Computed values

When FeRu (P4/mmm, tetragonal) is calculated with revPBE (remark: doubtful: it includes the strain energy of another functional's geometry), the mixing energy relative to Ru and Fe in the Fm-3m structure is 32.73 meV per atom.